PBE0 gives yttrium on the calcium site adjacent to yttrium on the calcium site in alpha-calcium fluoride a pairing energy (energy released on pairing) for Y_Ca¹⁺ + Y_Ca¹⁺ ⇌ (Y_Ca–Y_Ca)²⁺ of -0.51 eV. r2SCAN+U predicts that bismuth ferrite (BiFeO₃) [P4mm] has a nearest-neighbour Fe–O distance of 1.83 angstrom and a nearest-neighbour Bi–O distance of 2.30 angstrom.